Simulation summary

compound, symmetry, system, method, computed widest DOS gap near the Fermi level EF [eV], computed highest occupied to lowest unoccupied eigenvalue gap [eV]
ordered Mg0.5Zn0.5SnAs2, I-4, "Sn-site Pb (PbSn) (site 1 of 2), substitution level 1/10", DD-PBE0, 0.536, 0.536